compound  space group  experiment  theory  remark  formation energy per atom [eV atom⁻¹]
SrCa2Mg6N6  P-31m  -  WC  -  -1.03
Cd5SSe4  I-4m2  -  r2SCAN meta-GGA  -  -0.77
KSiTl  P-6m2  -  r2SCAN meta-GGA  -  0.05
AsRhSe  P2_13  -  HSE06 hybrid DFT  doubtful: it includes the strain energy of another functional's geometry  -0.80
PtS  P42/mmc  formation enthalpy -81.6 kJ/mol, or -0.423 eV/atom (cooperite)  DFT-LDA  -  -0.54
AgIn4AlSe8  P-42m  -  r2SCAN meta-GGA  -  -0.70
CrMoRu  Imma  -  MACE-MPA-0 (machine-learned potential)  -  0.24
B6N2P2SbAs  P1  -  PET-MAD-S 1.6 (machine-learned potential)  -  -0.19
Pd3Pt6ScY2  C2/m  -  r2SCAN meta-GGA  -  -1.02
Ag4CaMg2Sr5  I4/mmm  -  r2SCAN meta-GGA  -  -0.16
Br2CdCl2I2IrRb  P1  -  r2SCAN+D3(BJ)-ATM+SOC  -  -1.12
MgLu2SiO6  R-3  -  HSE06 hybrid DFT  doubtful: it includes the strain energy of another functional's geometry  -3.21
BaWO3  Pm-3m  -  r2SCAN meta-GGA  -  -2.57
BaCuGe2Pt  I-4m2  -  HSE06 hybrid DFT  -  -0.55
As3Sc4Se  Cmmm  -  rev-vdW-DF2  -  -1.53
Ga3La  Pmmn  -  DFT (PBEsol)  -  -0.57
ZrSnSe2Te2  P3m1  -  r2SCAN+rVV10  -  -0.79
AsClMg4Se2  I4/mmm  -  HSE06 hybrid DFT  -  -1.25
BiCuNa2  Cmcm  -  DFT (PBEsol)  -  -0.16
CaO6Sn2Sr  Pmc2_1  -  r2SCAN+rVV10  doubtful: it includes the strain energy of another functional's geometry  -2.57
C3Mo2W  Amm2  -  mBEEF  doubtful: it includes the strain energy of another functional's geometry  -0.10
Mo2Te6Zr  P-31m  -  HSE06 hybrid DFT  doubtful: it includes the strain energy of another functional's geometry  -0.34
Cu4HfLi  F-43m  -  r2SCAN meta-GGA  -  -0.09
InPd2Zr  P6_3/mmc  -  r2SCAN meta-GGA  -  -0.70